Computed values

Formula & Symmetry & System & Theory & Remark & ⁸⁹Y Fermi contact coupling a_iso [MHz] & ⁸⁹Y dipolar hyperfine coupling constant T (A∥ = A_iso + 2T) [MHz] \\
\hline
cubic yttrium oxide & - & Al-Ca pair (Al_{Y}–Ca_{Y}), charge 0, spin 1/2, on the Y site with 6 O at a mean 2.28 Å and the Y site with 6 O at a mean 2.28 Å, about C1 symmetry, nucleus: Y with 6 O at 2.22 to 2.40 Å, 2.22 Å from the atom with the most spin & PBEsol on HSE06 geometries & a lower, rearranged state exists; the isotropic part lacks core polarization & 7.79 & 0.14 \\
polar orthorhombic hafnium oxide & Pca2₁ & Al-Y pair (Al_{Hf}–Y_{Hf}), charge -1, spin 1/2, about C1 symmetry, nucleus: Y with 7 O at 2.13 to 2.56 Å, part of the defect, 2.56 Å from the atom with the most spin & HSE06 & this charge is never the stable one; the electron may be partly the host's own; the isotropic part lacks core polarization & -0.41 & -1.07 \\
monoclinic ZrO2 & P21/c & Nb on Zr's site next to Y on Zr's site, charge -1, spin 1/2, about C1 symmetry, nucleus: Y with 7 O at 2.18 to 2.37 Å, part of the defect, 3.33 Å from the atom with the most spin & r2SCAN on HSE06 geometries & hardly checked against measurements for such a metal; the isotropic part lacks core polarization & -1.13 & -0.15 \\
wurtzite aluminum nitride & P6₃mc & Y-N pair (Y_{Al}–Nᵢ), charge +2, spin 1/2, about C1 symmetry, nucleus: Y with 6 N at 2.11 to 3.10 Å, part of the defect, 2.35 Å from the atom with the most spin & PBEsol on HSE06 geometries & the isotropic part lacks core polarization & 3.01 & -0.77 \\